Calculated properties

With HSE06 on r2SCAN geometries, we obtain for a Zn atom (bonded to 3 O; 3.35 Å from the defect) at interstitial H (charge +1; as a hydroxyl; nearest metals In at 2.6 Å, Zn at 2.7 Å, Zn at 2.7 Å, Zn at 2.7 Å and Ga at 3.3 Å) in a-InGaZnO4 (low density, 5.24 g/cc) (remark: such values missed their lab check; a learned potential made the glass) an electric quadrupole interaction constant C_Q(⁶⁷Zn) of 53.2 MHz.